Task: estimate the r²SCAN+rVV10 result for S7 Sn3 Te1 W1 (Pm).
Answer: atomic volume 23.5 Å^3/atom

Q: What does HSE06+D3(BJ) give for S5 Te1 V1 W2 (P3m1)?
A: The atomic volume is 17.6 Å^3/atom.